Calculated properties

r2SCAN+rVV10 run on a free-standing (-111) film of 6 cation layers cut from monoclinic (P21/c) ZrO2, with 2 H2O taken up on each face, doped with 2 Y for Zr and 1 O vacancy per 44 Å² cell, dopants in the second cation layer (remark: this method missed its lab check) finished: segregation energy from the film's middle (negative if favorable) = -0.209 eV per Y
PBEsol on r2SCAN+rVV10 geometries run on slab model of the tetragonal Hf0.5Zr0.5O2 (101) surface (P42/nmc, free-standing, 6 cation layers), indexed on a 3.6 × 3.6 × 5.2 Å cell, Hf and Zr in alternate planes, with 2 H2O taken up on each face, doped with 2 Y for Hf and 1 O vacancy per 45 Å² cell, dopants in the second cation layer at the face with the higher vacuum level before doping (remark: the same calculation in r2SCAN+rVV10 missed its lab check) finished: segregation energy from the film's middle (negative if favorable) = -0.067 eV per Y
PBEsol on r2SCAN+rVV10 geometries run on substrate-free cubic CeO2 film (Fm-3m fluorite phase, (111) orientation, 6 cation layers), 1×2 cell, bare, doped with 2 Y for Ce and 1 O vacancy per 102 Å² cell, dopants in the second cation layer (remark: the same calculation in r2SCAN+rVV10 missed its lab check) finished: segregation energy from the film's middle (negative if favorable) = -0.115 eV per Y
r2SCAN+rVV10 run on a free-standing (10-10) film of 6 cation layers cut from wurtzite (P63mc) AlN, 3×2 cell, bare, doped with 1 Y for Al per 92 Å² cell, dopants in the second cation layer (remark: this method missed its lab check) finished: segregation energy from the film's middle (negative if favorable) = -0.382 eV per Y